DFT results

According to r²SCAN, a substitutional selenium impurity at the sulfur site in magnesium sulphate (MgSO₄) (I4̄) (1-in-4 replacement) has a strong-absorption onset (α = 10 μm⁻¹) of 6.977 eV, a reflectance R at λ = 589 nm of 3.496 %, an index of refraction at 589 nm of 1.460, an imaginary refractive index (589 nm) of 0.000, an index of refraction at 193 nm of 1.635 and an imaginary refractive index (193 nm) of 0.001.
According to r²SCAN, Au₃Cu₅ (Cmmm) has a density of states within about 0.4 eV of the Fermi energy of 0.260 states/eV per atom.
According to r²SCAN, Sn substituting for Bi (site 1 of 2) in CaBiO3 (R3) (1 in 6) has a total spin moment m_s of the cell of 1 Bohr magnetons and a maximum local spin moment of 0.173 Bohr magnetons.
At the r²SCAN level, a substitutional phosphorus impurity at the sulfur site (next to 3 In and 1 Mg) in MgMnIn₄S₈ (R3m) (1-in-16 replacement) (remark: not the ground state) shows a substitutional energy of 2.40 eV.
At the r²SCAN level, a substitutional rhodium impurity at the cobalt site (site 2 of 2) in LaYCo₄ (Pmmm) (1-in-16 replacement) (remark: doubtful) shows a substitutional energy of -0.96 eV.
At the r²SCAN level, the (100) surface of NiCu₅ (C2/m) (thickness t = 7.5 Å) shows a density of states within about 0.2 eV of the Fermi energy of 0.457 states/eV per atom.
According to GGA-PBEsol, the (010) surface of Pb6Se5Te (C2/m) (13.1 Å film) has a computed direct gap E_g,dir of 0.829 eV.
At the HSEsol level, the (112̄0) surface of Mn₂Rh₃Sb (P3̄m1) (thickness t = 8.7 Å) shows an electron work function of 4.72 eV.